{"formula": "Ge2SbGaTe5", "sg": "P3m1", "case": "neutral Sb-on-Te antisite (next to 3 Ga), pure-element reservoirs, 36-atom supercell", "xc": "rVV10", "defect formation energy [eV]": 0.55}